First-principles data

Q: What does r2SCAN+rVV10 give for an atomically thin sheet of Pb5S2I6 (C2/m, No. 12) (1L)?
A: The electron affinity χ is 3.49 eV.

Q: What does DFT-PBEsol give for a (11-20)-oriented Rb4BeP2 surface (R-3m, No. 166) (14.4 Å thick layer)?
A: The electron affinity χ is 2.00 eV.

Task: estimate the rMS-RPBEl result for a thin (001)-oriented layer of LiYbO2 (lithium ytterbium oxide) (slab thickness of about 7 Å) (remark: 4f levels left out).
Answer: electron affinity χ 1.12 eV

Q: What does DFT-r2SCAN give for P on the As site in a sheet of InAsS3 (on 1 of 4 sublattice sites)?
A: The electron affinity χ is 4.92 eV.

Task: estimate the DFT-PBEsol result for a (111) slab of diamond (carbon) (hydrogen-terminated film, 10.3 Å thick).
Answer: electron affinity χ 0.77 eV

Task: estimate the DFT-PBEsol result for a (11-20)-oriented RbCdIrCl6 surface (P312, No. 149) (13.0 Å thick layer).
Answer: electron affinity χ 5.19 eV

Q: What does DFT-r2SCAN give for a (010)-oriented Ga6P2As3Sb surface (Cm, No. 8) (6.0 Å thick layer)?
A: The electron affinity χ is 4.52 eV.

Q: What does mTASK give for a (001)-oriented BaAg2GeS4 surface (I222, No. 23) (11.9 Å thick layer)?
A: The electron affinity χ is 2.51 eV.

Task: estimate the r2SCAN+D3(BJ) result for an atomically thin sheet of HgSe (mercury(II) selenide) (Pnma, No. 62) (N = 2 layers).
Answer: electron affinity χ 4.39 eV

Task: estimate the DFT-PBEsol result for a (11-20)-oriented KZnSb surface (P63/mmc, No. 194) (9.0 Å thick layer).
Answer: electron affinity χ 2.77 eV

Task: estimate the r2SCAN+D3(BJ) result for a neutral Lu-on-Sc antisite in a sheet of LuScS2Br2 (36-atom cell) (remark: doubtful).
Answer: electron affinity χ 4.34 eV

Task: estimate the DFT-HSE06 result for a (110)-oriented Sr2HgGe surface (Fm-3m, No. 225) (5.5 Å thick layer).
Answer: electron affinity χ 2.68 eV

Q: What does TM give for a (001) slab of ZnTiO3 (zinc metatitanate) (P-1, No. 2) (10.0 Å thick layer)?
A: The electron affinity χ is 4.16 eV.

Task: estimate the HSEsol result for a (100)-oriented K2CuVS4 surface (Fddd, No. 70) (5.3 Å thick layer).
Answer: electron affinity χ 3.13 eV

Task: estimate the DFT-HSE06 result for a (100)-oriented FrK2CrO4 surface (I-42m, No. 121) (6.4 Å thick layer).
Answer: electron affinity χ 0.86 eV

Q: What does DFT-r2SCAN give for a (100)-oriented ordered Cd0.5Zn0.5S surface (P-4m2, No. 115) (13.8 Å thick layer)?
A: The electron affinity χ is 4.05 eV.

Q: What does DFT-r2SCAN give for a (100)-oriented FrNa2Bi surface (Pmmn, No. 59) (8.2 Å thick layer)?
A: The electron affinity χ is 2.98 eV.

Task: estimate the rSCAN result for a (11-20)-oriented Cs2LiIrBr6 surface (P-3m1, No. 164) (14.9 Å thick layer).
Answer: electron affinity χ 3.59 eV

Q: What does TASK give for a (100)-oriented Mg2AgGaS4 surface (I-42m, No. 121) (5.7 Å thick layer)?
A: The electron affinity χ is 3.40 eV.

Task: estimate the r2SCAN+SOC result for a (11-20)-oriented BaCuBi surface (P-6m2, No. 187) (9.3 Å thick layer).
Answer: electron affinity χ 2.69 eV

Q: What does DFT-r2SCAN give for a (11-20) film of LiSn3BiTe5 (about 9 Å thick (on the ordered crystal's own axes), with Pb for the outermost Sn)?
A: The electron affinity χ is 3.80 eV.

Task: estimate the DFT-HSE06 result for a (010) slab of YNbO4 (yttrium orthoniobate) (P2/c, No. 13) (10.8 Å thick layer).
Answer: electron affinity χ 3.26 eV

Q: What does DFT-PBEsol give for a (010)-oriented Rb2Au2SeTe surface (Amm2, No. 38) (7.0 Å thick layer) (remark: doubtful: the cells may differ in a second way, such as a distortion that only some of them made, so their differences needn't come from the stated change)?
A: The electron affinity χ is 2.73 eV.

Task: estimate the HSE12 result for a (100)-oriented ordered CdS0.8Te0.2 surface (I-4m2, No. 119) (6.3 Å thick layer).
Answer: electron affinity χ 3.61 eV

Task: estimate the DFT-r2SCAN result for the (10-10) surface of YScN2 (R-3m) (3.8 Å film).
Answer: electron affinity χ 1.69 eV

Q: What does DFT (LDA) give for the (010) surface of Zn3SSe2 (Cc) (11.8 Å film)?
A: The electron affinity χ is 4.30 eV.

Q: What does DFT-HSE06 give for a (11-20)-oriented CaNiO3 surface (R-3c, No. 167) (8.0 Å thick layer) (remark: doubtful)?
A: The electron affinity χ is 6.51 eV.

Task: estimate the DFT (LDA) result for a (010)-oriented In3P2As surface (Cc, No. 9) (12.6 Å thick layer).
Answer: electron affinity χ 4.40 eV

Task: estimate the DFT-r2SCAN result for a (100)-oriented In2AlAs3 surface (C2, No. 5) (6.3 Å thick layer).
Answer: electron affinity χ 4.62 eV

Task: estimate the HLE17 result for an atomically thin sheet of Sr2SnI6 (C2/m, No. 12) (N = 2 layers).
Answer: electron affinity χ 4.54 eV

Task: estimate the HSE12s result for a (100)-oriented CoAl2TeO8 surface (Cmmm, No. 65) (9.2 Å thick layer) (remark: doubtful).
Answer: electron affinity χ 6.20 eV

Task: estimate the PBEsol+D3(BJ) result for the (11-20) surface of SrAl2As2 (P63/mmc) (4.0 Å film).
Answer: electron affinity χ 2.56 eV